Calculated properties

Crystal & Space group & Case & Method & Calculated minimum direct energy gap [eV] \\
\hline
InGa7Te3Se5 & P3m1 & -3% biaxial strain in the (0001) plane & evGW0@r2SCAN & 1.380 \\